[PBEsol] α-B3GdO6: net magnetic moment μ = 0.7 μB per atom
[RPBE] MoNb2O8W (C2/m, #12): net magnetic moment μ = 0.1 μB per atom
[PBEsol] NbO6RuSr2 (I4/m, #87), -0.8% biaxial strain in the (001) plane: net magnetic moment μ = 0.1 μB per atom
[PBEsol] FePd (Pm-3m, #221), on the lattice of CoFe: net magnetic moment μ = 1.6 μB per atom; vs lab value: unstrained FePd (disordered fcc, Fm-3m): saturation moment per atom 1.5 μB (298 K, atomically disordered)
[LDA] Nb3VS8 (Pmm2): net magnetic moment μ = 0.0 μB per atom
[PBEsol] Fe9PtSn2 (Cmmm, #65), +3.6% uniaxial strain along [100], other dimensions held: net magnetic moment μ = 1.8 μB per atom
[LDA+U] R-phase BiFeO3, +3% uniaxial strain along [0001], other dimensions held (remark: not the ground state): net magnetic moment μ = 1.0 μB per atom; vs lab value: BiFeO3 (perovskite): saturation moment per atom 0.01 μB (in a saturating field, 5 K, weak ferromagnetism of canted antiferromagnet, epitaxial film, SQUID magnetometry)
[PBEsol] Al3FeCo2Ni2 (I4mm): net magnetic moment μ = 0.6 μB per atom